Calculated properties

compound & space group & case & method & result \\
\hline
Au2MoO4 & Fd-3m & - & LC-ωPBE & calculated band gap 7.39 eV \\
La3Mg4Y & P4/mmm & - & WC & lowest optical phonon at the zone centre (negative if imaginary) 61.66 cm⁻¹ \\
NaMoTl₂F₆ & #225 & - & GGA-PBEsol & Poisson's ratio (Hill average) 0.350; longitudinal speed of sound in a polycrystal 3.221 km/s; transverse speed of sound in a polycrystal 1.546 km/s; elastic Debye temperature 206.3 K \\
NaPuCO5 & P63/mmc & +3.6% biaxial strain in the (11-20) plane & MVS & net magnetic moment 0.37 μB per atom \\